Calculated properties

compound & case & method & remark & result \\
\hline
clean W(110) surface & reaction MoO2Cl2 → MoO2Cl* + Cl* at a full inhibitor layer of butylphosphonic acid (bound by BuPO3H2 → PC4H10O3* + ½ H2; 5.4 per nm²), 1.48 nm² surface unit cell, gas-phase pressure of 10 Pa & transition-state theory on optB88-vdW//r²SCAN+rVV10 & not checked against measurements; a product has no bond to the surface, and might desorb; an inhibitor lifts off the surface, over an unknown barrier; from a constrained structure, not a true saddle; includes a rearrangement of the surface; the adsorbed precursor is ionized, so this holds only at about one per cell; the inhibitors move aside, over an unknown barrier; the product can fall back, so it assumes a further step that takes 1 s; the top may be a constrained point on the way into the layer; with estimated vibrations & log10 of the net rate per site in s⁻¹, ignoring competing reactions (250 °C) -8.3; log10 of the net rate per site in s⁻¹, ignoring competing reactions (400 °C) -9.6; log10 of the net rate per site in s⁻¹, ignoring competing reactions (550 °C) -10.4 \\
amorphous SiO2 with 4.1 OH per nm² & reaction O-H* + Ru(EtCp)2 → O-Ru(EtCp)* + EtCpH (Ru(EtCp)2 = bis(ethylcyclopentadienyl)ruthenium) at a full inhibitor layer of butyl(dimethylamino)dimethylsilane (bound by SiMe2(nBu)(NMe2) + H* → SiC6H15* + C2H7N; 2.1 per nm²), 1.45 nm² cell, gas at 10 Pa & transition-state theory on HSE06-D3(BJ)//r²SCAN+rVV10 & not checked against measurements; an unconfirmed saddle; one patch of a glass that a learned potential made; the separated products may be too high; the slab has a lower form; with estimated vibrations & log10 of the net rate per site in s⁻¹, ignoring competing reactions (150 °C) -29.8; log10 of the net rate per site in s⁻¹, ignoring competing reactions (250 °C) -24.8; log10 of the net rate per site in s⁻¹, ignoring competing reactions (350 °C) -21.3 \\